- monoclinic Ga2O3, pair made of Ca substituting for Ga and an O monovacancy, q = 0, S = 1/2, O site (3 Ga neighbors, d_avg = 1.91 Å) and Ga site (6 O neighbors, d_avg = 2.00 Å), point group ~C1: DD-PBE0 on HSE06 geometries (remark: this charge is never the stable one) total spin population on the Ca atoms 0.10 electrons, total spin population on the Ga atoms 0.57 electrons, total spin population on the O atoms 0.33 electrons